Simulation summary

With r2SCAN+rVV10 with spin–orbit coupling, we obtain for a vacancy of Se beside a vacancy of Se in free-standing monolayer PdSe2 (pentagonal) (remark: such values missed their lab check) a trap level Et − Ev (+/0) of 0.06 eV, a trap depth Ec − Et (+/0) of 1.54 eV, a (+1/0) charge transition level relative to the vacuum level of -5.54 eV, a trap level Et − Ev (0/-) of 1.31 eV, a trap depth Ec − Et (0/-) of 0.29 eV and a (0/-1) charge transition level relative to the vacuum level of -4.29 eV.

With HSE06, we obtain for the point defect F_Sb in zinc-blende indium monoantimonide in F-43m, cubic (remark: an unsure finite-size correction; a charge may not be stable; spin-orbit coupling matters here, and is left out; this method missed its lab check) a trap level Et − Ev (2+/0) of 0.22 eV and a trap depth Ec − Et (2+/0) of 0.14 eV.

With DD-RSH-CAM, we obtain for the point defect C_Y in rhombohedral yttrium oxide fluoride in R-3m, rhombohedral (remark: the host's gap may be too wide; this method missed its lab check) a trap level Et − Ev (+/-) of 5.95 eV, a trap depth Ec − Et (+/-) of 2.58 eV, a trap level Et − Ev (-/3-) of 6.64 eV and a trap depth Ec − Et (-/3-) of 1.89 eV.

With HSE06, we obtain for Se on N's site in α-Si3N4 in P31c (on the 6c site with 3 Si neighbours at a mean 1.73 Å) (remark: the host's gap may be too narrow; this method missed its lab check) a trap level Et − Ev (+/-) of 4.14 eV, a trap depth Ec − Et (+/-) of 1.99 eV, a trap level Et − Ev (-/3-) of 4.95 eV and a trap depth Ec − Et (-/3-) of 1.18 eV.

With HSE06, we obtain for the point defect C_Se in cubic zinc monoselenide (remark: the host's gap may be too narrow) a trap level Et − Ev (0/-) of 0.49 eV, a trap depth Ec − Et (0/-) of 1.93 eV, a trap level Et − Ev (-/2-) of 1.24 eV and a trap depth Ec − Et (-/2-) of 1.18 eV.

Calculations on N on As's site next to interstitial H in zinc-blende GaAs in F-43m (in its lowest form at each charge) with DD-r2SCAN yield a trap level Et − Ev (+/0) of 0.91 eV, a pressure coefficient of the (+1/0) transition level relative to the valence band maximum of -15 meV/GPa and a pressure coefficient of the (+1/0) transition level relative to the conduction band, as depth below the CBM of 128 meV/GPa.

With r2SCAN with HSE06 band edges, we obtain for the point defect O_i in zinc-blende aluminium arsenide in F-43m, cubic (remark: a lower state may be missing) a trap level Et − Ev (0/2-) of 1.05 eV and a trap depth Ec − Et (0/2-) of 1.03 eV.

Calculations on the point defect Zn_i in periclase (magnesium monoxide) with DD-RSH-CAM (remark: a lower state may be missing; the host's gap may be too wide; this method missed its lab check) yield a trap level Et − Ev (2+/+) of 6.47 eV, a trap depth Ec − Et (2+/+) of 2.05 eV, a trap level Et − Ev (+/0) of 6.83 eV and a trap depth Ec − Et (+/0) of 1.70 eV.

Calculations on the point defect V_As in cubic boron monoarsenide in F-43m, cubic (in its lowest form at each charge) with HSE06 (remark: the same atoms are lower as another defect; the spin is unsure; not checked against measurements) yield a trap level Et − Ev (0/-) of 1.11 eV, a pressure coefficient of the (0/-1) transition level relative to the valence band maximum of -1 meV/GPa and a pressure coefficient of the (0/-1) transition level relative to the conduction band, as depth below the CBM of -6 meV/GPa.

Calculations on the point defect Ag_Si in 4H-carborundum (on the 2b site with 4 C neighbours at a mean 1.89 Å) with DD-RSH-CAM (remark: less sure for a partly filled d or f shell; a charge may not be stable) yield a trap level Et − Ev (2+/+) of 0.03 eV and a trap depth Ec − Et (2+/+) of 3.31 eV.

Calculations on In_W defect in a free-standing 2H-WS2 monolayer with r2SCAN+rVV10 (remark: such values missed their lab check) yield a trap level Et − Ev (+/0) of 0.05 eV, a trap depth Ec − Et (+/0) of 1.93 eV, a (+1/0) charge transition level relative to the vacuum level of -5.91 eV, a trap level Et − Ev (0/-) of 1.18 eV, a trap depth Ec − Et (0/-) of 0.79 eV and a (0/-1) charge transition level relative to the vacuum level of -4.77 eV.

With r2SCAN with HSE06 band edges, we obtain for Cu on Ga's site in alpha-Ga2O3 in R-3c (remark: less sure for a partly filled d or f shell; the carriers may be the host's own; a charge may not be stable; the host's gap may be too narrow; this method missed its lab check) a trap level Et − Ev (2+/+) of 0.67 eV and a trap depth Ec − Et (2+/+) of 3.97 eV.

Calculations on Cr_Mo defect in a free-standing 2H-MoTe2 monolayer with r2SCAN+rVV10 with spin–orbit coupling (remark: such values missed their lab check) yield a trap level Et − Ev (0/-) of 0.89 eV, a trap depth Ec − Et (0/-) of 0.15 eV, a (0/-1) charge transition level relative to the vacuum level of -4.06 eV, a trap level Et − Ev (-/2-) of 1.52 eV, a trap depth Ec − Et (-/2-) of -0.48 eV and a (-1/-2) charge transition level relative to the vacuum level of -3.42 eV.

Calculations on the point defect Fe_Al in alpha-aluminum(III) oxide in R-3c, rhombohedral (net spin 4 μB at charge -1 and 3 μB at charge -2) with DD-r2SCAN yield a trap level Et − Ev (-/2-) of 8.92 eV and a trap depth Ec − Et (-/2-) of 1.23 eV.

With HSE06, we obtain for O substituting for Te in free-standing monolayer GaTe (remark: depends on the cell's size; such values missed their lab check) a trap level Et − Ev (0/-) of 2.20 eV, a trap depth Ec − Et (0/-) of -0.03 eV and a (0/-1) charge transition level relative to the vacuum level of -3.53 eV.

Calculations on an extra Tl atom in organosilicate glass (SiCOH) with two methyl groups to three Si (mean over cells' lowest sites) with DD-PBE0 on r2SCAN geometries (remark: not checked against measurements; the glass is a bond-switching model; charge or spin leaves the guest in some cells) yield a trap level Et − Ev (2+/+) of 1.18 eV.

With r2SCAN, we obtain for the point defect C_N in sinoite (disilicon dinitride oxide) (in its lowest form at each charge) (remark: not checked against measurements) a trap level Et − Ev (0/-) of 2.06 eV, a pressure coefficient of the (0/-1) transition level relative to the valence band maximum of 17 meV/GPa and a pressure coefficient of the (0/-1) transition level relative to the conduction band, as depth below the CBM of 50 meV/GPa.

Calculations on free-standing 1T-SnSe2 monolayer with Ga at the Sn site with r2SCAN+rVV10 with spin–orbit coupling (remark: such values missed their lab check) yield a trap level Et − Ev (2+/+) of -0.17 eV, a trap depth Ec − Et (2+/+) of 1.25 eV, a (+2/+1) charge transition level relative to the vacuum level of -6.47 eV, a trap level Et − Ev (+/-) of 0.42 eV, a trap depth Ec − Et (+/-) of 0.66 eV and a (+1/-1) charge transition level relative to the vacuum level of -5.88 eV.

With DD-RSH-CAM, we obtain for interstitial P in Al7BN8 in Cm (an ordered alloy) (remark: a lower state may be missing; this method missed its lab check) a trap level Et − Ev (3+/+) of 3.26 eV, a trap depth Ec − Et (3+/+) of 2.65 eV, a trap level Et − Ev (-/3-) of 4.67 eV and a trap depth Ec − Et (-/3-) of 1.24 eV.

Calculations on the point defect W_Sc in C-type scandium sesquioxide (on the 8a site with 6 O neighbours at a mean 2.12 Å) with HSE06 (remark: spin-orbit coupling matters here, and is left out; less sure for a partly filled d or f shell; the host's gap may be too narrow) yield a trap level Et − Ev (0/-) of 5.47 eV and a trap depth Ec − Et (0/-) of 0.24 eV.

Calculations on N_O–Al_Ga in indium gallium zinc oxide in P2/m, monoclinic (with its cations ordered, in its lowest form at each charge) with r2SCAN (remark: the pair may not be bound; its two charges lie on unlike sites or axes; not checked against measurements) yield a trap level Et − Ev (2+/0) of 0.05 eV, a pressure coefficient of the (+2/0) transition level relative to the valence band maximum of -35 meV/GPa and a pressure coefficient of the (+2/0) transition level relative to the conduction band, as depth below the CBM of 54 meV/GPa.

Calculations on the point defect Ag_Si in zinc-blende Si0.5Ge0.5 in F-43m, cubic (an ordered alloy, in its lowest form at each charge) with HSE06 (remark: the spin is unsure; not checked against measurements) yield a trap level Et − Ev (+/0) of 0.20 eV, a pressure coefficient of the (+1/0) transition level relative to the valence band maximum of -2 meV/GPa and a pressure coefficient of the (+1/0) transition level relative to the conduction band, as depth below the CBM of -15 meV/GPa.

With HSE06 + a hydrogenic model with r2SCAN's band mass, we obtain for the point defect Cu_Bi in rhombohedral dibismuth tritelluride in R-3m, rhombohedral (remark: spin-orbit coupling matters here, and is left out; less sure for a partly filled d or f shell; this method missed its lab check) a trap level Et − Ev (0/-) of 0.00 eV, a trap depth Ec − Et (0/-) of 0.83 eV, a trap level Et − Ev (-/2-) of 0.00 eV and a trap depth Ec − Et (-/2-) of 0.83 eV.

Calculations on the point defect S_O in t-zirconium(IV) oxide with DD-RSH-CAM (remark: an unsure finite-size correction) yield a trap level Et − Ev (6+/2+) of 3.16 eV and a trap depth Ec − Et (6+/2+) of 3.51 eV.

With DD-RSH-CAM, we obtain for the point defect K_i in anatase titanium(IV) oxide (remark: a lower state may be missing; this method missed its lab check) a trap level Et − Ev (+/0) of 4.21 eV and a trap depth Ec − Et (+/0) of 0.45 eV.

With DD-RSH-CAM, we obtain for the point defect F_S in rhombohedral moly disulfide (on the 3a site with 3 Mo neighbours at a mean 2.40 Å) (remark: this method missed its lab check) a trap level Et − Ev (+/0) of 0.48 eV, a trap depth Ec − Et (+/0) of 0.90 eV, a trap level Et − Ev (0/-) of 1.23 eV and a trap depth Ec − Et (0/-) of 0.15 eV.

Calculations on the point defect Ti_i in monoclinic hafnium(IV) oxide in P21/c, monoclinic (net spin 1 μB at charge -1 and 0 μB at charge -2) with HSE06 yield a trap level Et − Ev (-/2-) of 5.50 eV and a trap depth Ec − Et (-/2-) of 0.22 eV.

With r2SCAN+rVV10, we obtain for Zr on Se's site in free-standing monolayer 1T-ZrSe2 (remark: depends on the cell's size; the carrier is lower when delocalised; the same atoms are lower as another defect; such values missed their lab check) a trap level Et − Ev (0/-) of 1.09 eV, a trap depth Ec − Et (0/-) of -0.25 eV and a (0/-1) charge transition level relative to the vacuum level of -4.90 eV.

Calculations on Zn_W defect in a free-standing 2H-WSe2 monolayer with r2SCAN+rVV10 with spin–orbit coupling (remark: such values missed their lab check) yield a trap level Et − Ev (-/2-) of 1.68 eV, a trap depth Ec − Et (-/2-) of -0.27 eV and a (-1/-2) charge transition level relative to the vacuum level of -3.41 eV.

With r2SCAN with HSE06 band edges, we obtain for interstitial Cr in zinc-blende BP in F-43m (remark: a lower state may be missing; less sure for a partly filled d or f shell) a trap level Et − Ev (+/0) of 0.76 eV and a trap depth Ec − Et (+/0) of 1.21 eV.

Calculations on the point defect Ni_i in c-diindium trioxide with r2SCAN with HSE06 band edges (remark: a lower state may be missing; less sure for a partly filled d or f shell; a charge may not be stable; an unsure finite-size correction; the carriers may be the host's own; the host's gap may be too narrow) yield a trap level Et − Ev (4+/3+) of 0.18 eV, a trap depth Ec − Et (4+/3+) of 2.42 eV, a trap level Et − Ev (3+/2+) of 0.22 eV and a trap depth Ec − Et (3+/2+) of 2.39 eV.

Calculations on the point defect Si_O in lead zirconate titanate 50/50 in R3m, rhombohedral (on the 9b site with 1 Ti + 1 Zr neighbours at a mean 2.05 Å) with r2SCAN with HSE06 band edges (remark: the host's gap is unsure) yield a trap level Et − Ev (4+/2+) of 2.83 eV, a trap depth Ec − Et (4+/2+) of 1.05 eV, a trap level Et − Ev (2+/2-) of 2.97 eV and a trap depth Ec − Et (2+/2-) of 0.91 eV.